Q: What does r2SCAN with a full core hole give for an O atom (neighbours Ga at 1.93 Å (which has 5 O), Zn at 2.03 Å (5 O), In at 2.12 Å (6 O), In at 2.28 Å (6 O)) in a-InGaZnO₄ obtained at a quenching rate of 270 K ps⁻¹ (defect-free quenched model 5 in its rearranged, lower-energy state, convolved with a 1 eV broadening function, energy axis calibrated on the observed ZnO peak) (remark: not checked against measurements; a learned potential made the glass)?
A: The peak cross-section of the O K-edge absorption (1st of 2 peaks) is 1.39 Mb and the peak cross-section of the O K-edge absorption (2nd of 2 peaks) is 0.75 Mb.